## TaH [Cccm]
DFT-PBEsol results
resistivity of a square wire of width 8 nm at 300 K: 20.8 uOhm cm

## La5ZrIn2 [P4/mmm]
r²SCAN+rVV10 results
total magnetic moment per atom: 0.0 μB per atom

## Rb2AgPdCl5 [I4mm]
a calculation of effective masses (r²SCAN on HSE06's structure, without spin-orbit coupling) results
max(m_DOS,e, m_DOS,h) from r2SCAN: 2.39 m_e

## LiAuI4 [P21/c]
r²SCAN+D4 results
total magnetic moment per atom: 0.0 μB per atom

## titanium nitride fluoride (TiNF) [P4/nmm]
r²SCAN+D4 results
cell volume per atom: 11 Å^3/atom

## Tb2CdTl3 [Cmmm]
DFT-r2SCAN results
cell volume per atom: 26 Å^3/atom

## PON [Ima2]
DFT-r2SCAN results
D_calc: 2.54 g/cm^3
E_coh: 4.92 eV atom⁻¹

## magnesium fluoride (MgF2) [I4/m]
r²SCAN+rVV10 results
heat of formation: -3.8 eV atom⁻¹
lab value: MgF2 (sellaite, P42/mnm): formation enthalpy -1102 kJ/mol, or -3.8088 eV/atom (298.15 K)

## lead(II) thiocyanate (Pb(SCN)2) [C2/c], gap: own, wavelength: 589, thickness: 500
DFT-r2SCAN results
theoretical blueshift of the optical absorption onset from the electronic band gap: 0.11 eV
theoretical Kane energy at the minimum direct band gap: 1.40 eV
spread in the absorption edge across light polarizations: 0.24 eV
abs. coeff. (589 nm): 0.00 per μm
theoretical maximum solar cell efficiency for a film 500 nm thick: 3.9 %
589 nm refractive index: 2.56

## RuSb [Pnma]
DFT-r2SCAN results
electron-phonon resistivity at 300 K: 53 uOhm cm

## HfMoSi [F-43m]
DFT-r2SCAN results
heat of formation: 0.4 eV atom⁻¹

## Li2CaHfF8 [I-4]
DFT-r2SCAN results
ion-clamped dielectric constant (r²SCAN): 2.24

## tin(II) telluride (SnTe) [R-3m]
vdW-DF-cx results
D_calc: 6.36 g/cm^3
E_compound − E_competing phases: 74 meV per atom
N(E_F): 0.08 per eV per atom
lab value: SnTe (Fm-3m): density 6.48 g/cm³

## Eu2MgSi2O7 [P-42_1m]
r²SCAN, Reuss's bound at 300 K results
r2SCAN Reuss-averaged bulk modulus at 300 K: 91.5 GPa

## LuTiO3Cl [C2/m]
r²SCAN, of the electrons alone, at long wavelengths results
optical index n: 2.090
birefringence δ: 0.121

## AgCuI2 [P-4m2]
r²SCAN+D4 results
electron effective mass for density of states calculations: 0.20 m_e
minimum energy separation to the next conduction band for states near the CBM: 1.56 eV
electron effective mass in the lightest direction: 0.20 m_e
electron effective mass in the heaviest direction: 0.21 m_e
splitting between the lowest and next conduction bands at the conduction band minimum: 1.76 eV
hole density-of-states effective mass: 2.22 m_e

## MgAl2P2 [P6_3/mmc]
DFT-HSE06 results
theoretical band gap: 0.2 eV

## Ti4AlC2P [P-6m2]
DFT-PBEsol results
electron-phonon resistivity at 300 K: 23 uOhm cm

## lithium zinc germanate (Li2ZnGeO4) [Pc]
DFT-r2SCAN results
theoretical smallest valence-to-conduction band separation at the same k-point: 3.85 eV

## Y2PtAg [Fm-3m]
DFT-PBEsol results
theoretical band gap: 0.0 eV

## NaCu3P [P4/nmm], spin polarization neglected
r²SCAN+rVV10 results
cell volume per atom: 15 Å^3/atom

## ScIrAl [Cmcm]
DFT-r2SCAN results
cell volume per atom: 17 Å^3/atom

## Sb2(AsO4)(PO4) [P-1]
DFT-r2SCAN results
heat of formation: -1.7 eV atom⁻¹

## YZn2Al6P8 [R-3m]
DFT-r2SCAN results
cell volume per atom: 21 Å^3/atom

## Na2MgP [P4/nmm]
DFT-PBEsol results
total magnetic moment per atom: 0.0 μB per atom

## ScNi2Si2 [I4/mmm]
DFT-r2SCAN results
total magnetic moment per atom: 0.0 μB per atom

## Ba2OBr2 [Ibam]
r²SCAN+rVV10 results
cell volume per atom: 31 Å^3/atom

## Ni3CdInS2 [R-3m], compare: mixture
DFT-PBE results
equilibrium volume V_0 (GGA-PBE): 16.65 Å^3/atom
energy of formation calculated with the PBE functional: -0.389 eV atom⁻¹

## RbW4S8 [P-6m2]
r²SCAN+rVV10 results
transport spin polarisation P_t (negative for minority spin): 0.0 %
rms Fermi velocity: 3.42 10⁵ m/s
minimum plasma energy ħω_p over all directions: 0.66 eV
resistivity–mean free path product: 50.1 10⁻¹⁶ Ω m²
ρ_0λ along the optimal transport axis: 35.1 10⁻¹⁶ Ω m²
ρλ figure of merit along the least favorable axis: 338.1 10⁻¹⁶ Ω m²

## LaBiCu2S4 [Pm]
r²SCAN, of the electrons alone, at long wavelengths results
optical index n: 3.103
birefringence δ: 0.287

## LaPd2Si2 [I4/mmm]
DFT-r2SCAN results
total magnetic moment per atom: 0.0 μB per atom

## Ca2Sn3Te5 [R-3m]
r²SCAN+rVV10 results
heat of formation: -0.9 eV atom⁻¹